Calculated properties

| Compound | Space group | System | Method | E_vac − E_CBM [eV] |
|---|---|---|---|---|
| monoclinic Fe2InO4(30-1) slab | #13 | top layer O (out of InO2), then Fe, O (out of InO2), Fe, O, InO (out of InO2), O, Fe, O, InO (out of InO2) and O, from the bulk band edges | HSE06 | 3.6 |
| rhombohedral MnPSe3(0001) slab | #148 | top layer 3 Se, then P, from the bulk band edges | r²SCAN+rVV10 | 4.1 |
| triclinic C10H18Cu2N4O10(100) slab | #2 | top layer H (out of CuH2C), then H (out of HO2), N (out of NH), H (out of NH), 2 O (out of HO2), CuHC (out of CuH2C) and H, from the bulk band edges | r²SCAN+rVV10 | 3.5 |
| Li2SeO4·H2O | P21 | (10-1) surface, ending in H over H, half a plane of O and LiO, from the bulk band edges | HSE06 | 1.6 |